{"formula": "MgIn2", "sg": "I4/mmm, No. 139", "case": "+3% strain applied along the [110] axis", "xc": "PBEsol", "average volume per atom [Å^3/atom]": 23.6}
{"formula": "Cu2SnGeO6", "sg": "Pmm2", "xc": "rev-vdW-DF2", "average volume per atom [Å^3/atom]": 12.3}